compound  space group  system  theory  remark  net spin on all the Hf atoms [electrons]  net spin on all the O atoms [electrons]  net spin on all the W atoms [electrons]
HfO2  Pca21  W on Hf's site, charge +1, spin 1/2, about C1 symmetry  PBEsol on HSE06 geometries  the electron may be partly the host's own  0.06  0.25  0.69